DFT results

Q: What does HSE give for I substituting for Te (site 2 of 4) in a sheet of TaMoTe4 (1 in 24) (remark: doubtful)?
A: The WF is 5.05 eV.

Task: estimate the GGA-PBEsol result for the Pt₂CuZn (1 0 0) surface (I4/mmm) (4.0 Å slab).
Answer: WF 5.26 eV

Q: What does HSE give for a (100) film of MoIr8 (about 8 Å thick ({110} on the underlying cubic axes))?
A: The WF is 4.66 eV.

Q: What does GGA-PBEsol give for the Ti₂Rh₆B (1 1 1) surface (Fm3̄m) (18.0 Å slab)?
A: The WF is 5.31 eV.